Calculated properties

compound  space group  case  method  remark  result
(0001)-oriented α-Al$_{2}$O$_{3}$ with its surface hydroxylated to 15.3 bridging OH per nm²  -  O atom (in C4H10AlO3; bonded to 2 O) of the adsorbed product of the step O-AlEt2* + O3 → O-AlEt(CH2CH2-OOOH)* (earlier: AlEt3 monomer binds at O-H and loses Et as C2H6), adsorbate coverage of 0.73 per nm²  r²SCAN on r²SCAN+rVV10 geometries  the product may have lower forms; less sure, as electrons probably drifted into a level that the hole pulls down  final-state partial charge on O from Bader analysis, including the charge of the core hole 0.02 e; number of electrons gained by the adsorbate on core-hole formation from Bader analysis, which overestimates the charge transfer 0.24
aqueous-phase oxidation of SiF$_{3}$-SiH$_{3}$ (a model cluster for silicon) by ClO⁻ at the Si-Si bond  -  reactants plus 3 explicit H2O, etchant conc. 1 M, multistep oxidative route  LC-ωPBE-D3(BJ)/SMD//B3LYP-D4  this method missed its lab check; no saddle was found, so a constrained structure stands in for it  ΔG at 25 °C from the separated reactants to the first transition state (Si–O bond formation with hydrogen transfer) 44.2 kJ mol⁻¹
H-terminated diamond(111), with one H on each top C atom  -  ordered monolayer of the alkyne C12H5F17 (C-H* + R-C≡CH → C-CH=CHR*, R = 1H,1H,2H,2H-perfluorodecyl)  rev-vdW-DF2  not checked against measurements; a small difference, which magnifies errors  differential reaction energy per molecule from 2.61 to 3.04 molecules/nm² (negative = favorable) -2.5 eV; differential reaction energy per molecule from 3.04 to 3.65 molecules/nm² (negative = favorable) -1.5 eV
reaction (CH3)2NNH2* → N(CH3)2* + NH2* on Ir(111) precovered with 1.9 (MeCp) per nm²  -  1.61 nm² surface supercell  RPBE//rev-vdW-DF2  -  intrinsic activation energy of the surface step, from the adsorbed reactant 0.61 eV
amorphous gallium zinc oxide with an atomic Ga:Zn ratio of 1:2  -  Ga atom (bonded to 4 O; to 5 O without the defect; 2.29 Å from the defect) at an O vacancy with one H 3.8 Å away (charge -1; as H on metal; the missing O was bonded to 2 Ga and 1 Zn; the metals nearest to the vacant site are Zn at 1.7 Å, Ga at 1.8 Å, Zn at 2.1 Å, Zn at 2.4 Å and Zn at 2.8 Å)  LAK on r²SCAN geometries  such values missed their lab check; a learned potential made the glass; metals trap two of the electrons, and in HSE06 such forms are almost never as stable as charge +1  gallium-71 quadrupolar coupling C_Q 10.1 MHz
4H-SiC  P63mc  B on Si's site, on the hexagonal site of Si, net spin 1 μB at charge 0 and 0 μB at charge -1  HSE06 hybrid DFT  from an extrapolated curve; such values missed their lab check  reorganisation energy λ for q = 0, starting at the q = -1 equilibrium geometry 0.59 eV; Huang-Rhys parameter for charge state 0, from the relaxed geometry of charge state -1 13
reaction Rh(hfac)(CO)2(g) + 3 O3(g) + 9/2 H2(g) → Rh(s) + CF3CHO(g) + CO2(g) + 3 CO(g) + 3 O2(g) + CH4(g) + H2O(g) + 3 HF(g)  -  hfac: hexafluoroacetylacetonate  ωB97M-V with measured sublimation enthalpies  this method missed its lab check  enthalpy of reaction at 298 K -13.71 eV
near-interface oxygen vacancy in a-Y$_{2}$O$_{3}$/a-SiO$_{2}$  -  layer: amorphous SiO$_{2}$, distance from interface 1: 3.0 Å, bonded atoms: 2 Si  HSE06 hybrid DFT  one site in one model  total spin moment in charge state +2 0.00 μ_B; smallest Si-Si interatomic distance across the vacant site (charge state +2) 4.90 Å
amorphous phase of In-Ga-Zn-O with 3:2:1 cation stoichiometry  -  O vacancy holding one H (charge 0; as H on metal; the missing O was bonded to 1 In, 1 Ga and 2 Zn; nearest metals Zn at 1.9 Å, Ga at 1.9 Å, Zn at 2.4 Å, In at 2.4 Å and Ga at 2.6 Å)  r2SCAN meta-GGA  not checked against measurements; a learned potential made the glass; this form is never the stable one in HSE06  standard deviation of the complete electron paramagnetic resonance line shape from hyperfine coupling to indium, gallium and hydrogen nuclei 74.2 mT; standard deviation of the full EPR spectrum due to In, Ga and H hyperfine splittings excluding the largest-contributing nucleus 6.5 mT; spin delocalization (participation ratio, fraction of the ~170-atom cell) 0.038
an In vacancy near the interface of Al2O3 on In-terminated InP(001)  -  0.2 Å into the InP from interface 1, the upper cation-terminated (001) face of InP against Al2O3, at a site bonded to 3 O + 2 P  HSE06 hybrid DFT  one site in one model; a metastable level; includes a wider rearrangement of the stack; not converged with the cell's size; this method missed its lab check; includes rebonding  vertical charge transition level above the InP VBM (charge -1 → 0) 0.17 eV; lattice relaxation energy following the vertical -1 → 0 transition 0.83 eV; configuration-coordinate difference ΔQ between the 0 and -1 charge states 11.5 amu^½ Å
Ni(111) (clean surface)  -  surface Ni atom (bonded to 9 Ni, and to N of the adsorbate; 0.1 Å above the adsorbate-free surface's top heavy atom; one of 3 alike) beside the adsorbed product of the step Ti(NMe2)4 → Ti(NMe2)3* + NMe2*, adsorbate coverage of 1.20 per nm²  RPBE ΔSCF on r²SCAN+rVV10 geometries  its lab check passed, but had no case like this; the product may have lower forms; about the mean of a spin-split line  Ni 2p3/2 BE shift from the substrate signal 0.06 eV
2H-MoTe$_{2}$  P6$_{3}$/mmc  Ag substituting for Mo, chemical potentials referenced to the elemental phases  r²SCAN+rVV10 with HSE06 band edges  not checked against measurements  defect formation energy E^f for a mid-gap Fermi level 3.73 eV; most stable charge state with the Fermi level at midgap 0.00 e
Nb2N  P-31m  dissolved Ti, rich limits set by the pure elements or spontaneous vacancies, ignoring other compounds  RPBE on r²SCAN geometries  the same calculation in r2SCAN missed its lab check  Nb-rich equilibrium activation enthalpy of diffusion via V_Nb, with its most stable site as the zero of energy 5.66 eV; equilibrium E$_{a}$ for Nb-vacancy-assisted diffusion from the ground-state site, N-rich 4.44 eV
fluorine-terminated m-ZrO$_{2}$($\bar{1}$11) with a F surface density of 18.0 nm⁻²  -  reaction Zr(Me2amd)* + 3 F* → Zr vacancy + ZrF3(Me2amd)(g) (Me2amd = N,N'-dimethylacetamidinate) at a top Zr atom (originally bonded to 6 F; already out on the surface, 6.4 Å from its lattice site), on a reconstructed surface, cell area 1.33 nm²  ωB97M-V//r²SCAN+rVV10  not checked against measurements; includes a rearrangement of the surface; the surface has many rebuilt forms, and lower ones may exist; the surface is metastable, as it has a lower form  energy change on desorption of the etch product 3.10 eV
Si$_{3}$N$_{4}$/Al$_{0.25}$Ga$_{0.75}$N (polar faces)  -  N atom (bonded to 4 Si at 1.73 to 1.97 Å; 3.0 Å from the defect's centre; 4.1 Å into the amorphous Si3N4 from the interface at the N face (000-1) of Al0.25Ga0.75N) at interstitial H (charge -1; 5.4 Å into the amorphous Si3N4 from the interface at the N face (000-1) of Al0.25Ga0.75N) in a stack  r²SCAN ΔSCF on HSE06 geometries  atoms' shifts narrowly missed their lab check; one small model of the interface; includes a wider rearrangement of the stack; includes this model's interface dipole  N 1s binding energy shift referenced to the average in the interior of defect-free Al$_{0.25}$Ga$_{0.75}$N 1.06 eV
Cu replacing Ni at a (101) twin boundary in NiSi (MnP-type)  -  solute coverage of 1.98 nm⁻²  r²SCAN + Landauer transport  this method missed its lab check on pure metals' clean boundaries; a lower structure may exist; may not be converged  ΔRA relative to the clean boundary -0.53 fΩ m²; specific resistance 1.15 fΩ m²; electron reflection coefficient R (mean) 41.7 %; areal Landauer conductance 0.3638 ×10¹⁵ S/m²
gas-phase ligand exchange WOF$_{4}$ + CH$_{3}$CH(CH$_{3}$)OH → WO(CH$_{3}$CH(CH$_{3}$)O)F$_{3}$ + HF  -  -  PBE0-D3(BJ)//ωB97X-D3(BJ)  the same calculation in ωB97M-V missed its lab check on activation energies; the saddle lies below the separated products  298 K activation enthalpy for the singlet channel measured from the separated-reactant asymptote -11.0 kJ mol⁻¹
MgO  -  S substituting for O, charge +3, spin 1/2, about C1 symmetry, nucleus: Mg with 5 O at 1.91 to 2.17 Å and 1 S at 2.35 Å, 2.35 Å from the atom with the most spin  HSE06 hybrid DFT  this charge is never the stable one  ²⁵Mg nuclear quadrupole coupling constant -4.48 MHz; asymmetry of the EFG tensor 0.59; Voronoi spin population of the atom 0.010 electrons; local s-channel spin population (PAW-sphere projection) -0.001 electrons; p contribution to the site's PAW-sphere spin magnetisation 0.001 electrons; d-orbital spin population in the atom's PAW sphere 0.002 electrons
gaseous Zr(vinyl)(NMe2)3  -  name: tris(dimethylamido)(vinyl)zirconium  binary-encounter-Bethe (BEB) theory on G0W0 levels//ωB97X-D3(BJ)  not checked against measurements  10 eV total electron ionisation (EI) cross-section 1.22 Å²; 12 eV total electron ionisation (EI) cross-section 3.23 Å²; 15 eV total electron ionisation (EI) cross-section 7.05 Å²; 20 eV total electron ionisation (EI) cross-section 15.3 Å²; 30 eV total electron ionisation (EI) cross-section 26.8 Å²; 50 eV total electron ionisation (EI) cross-section 35.8 Å²
amorphous Si4O5N2  -  reaction Si-N + HBr → Si-Br + H-N of one molecule with one Si-N bond, at one 1.62 Å bond picked for a low transition state, with the attacked Si bonded to 4 N, and the leaving N to 2 Si at an angle of 142° to the bond  r²SCAN on r²SCAN+rVV10 geometries  barely checked against measurements; a learned potential made the glass; probably about 0.2 eV too low, to judge by coupled cluster on molecules; the highest of 2 saddles; the attacked bond doesn't fully break  saddle-point energy (isolated molecule + pristine glass taken as zero) 0.14 eV; activation energy relative to the molecule's lowest-energy state next to the bond 0.22 eV
monoclinic HfO$_{2}$  P2$_{1}$/c  In substituting for Hf next to the Cu interstitial, charge +2, atom: In with 7 O at 2.11 to 2.34 Å and 1 Cu at 2.56 Å, part of the defect  r2SCAN meta-GGA  -  ground-state q$_{Bader}$(In) 1.98 e
a shorted capacitor of polar (Pca21) Hf0.5Zr0.5O2 (001) between RuAl(110) electrodes  -  10 cation planes thick, ordered alloy, CsCl-type RuAl strained to fit the film, abrupt single-domain model, polarization counted from cubic fluorite  r²SCAN+rVV10  not checked against measurements  out-of-plane polarisation at the film centre normalised to the bulk value 100 %
O at the Σ5 (310)[001] symmetric tilt grain boundary in fcc Al  -  interstitial segregant, 3.96 atoms/nm² of boundary  LAK + Landauer transport  the same calculation in r2SCAN missed its lab check on pure metals' clean boundaries; may not be converged  ΔRA relative to the clean boundary 0.338 fΩ m²; specific resistance 0.688 fΩ m²; electron reflection coefficient R (mean) 49.3 %; areal Landauer conductance 0.7158 ×10¹⁵ S/m²
Ti  P6$_{3}$/mmc  Ni diffusing by the vacancy mechanism, Ti-site substitutional–vacancy pair, vacancy also on the Ti site  optB86b-vdW on r²SCAN geometries  not checked against measurements; a lower path may be missing  migration energy in the (001) plane 0.76 eV; maximum saddle-point energy of the dopant-moving jumps, with the lowest dopant–vacancy pair as zero 0.76 eV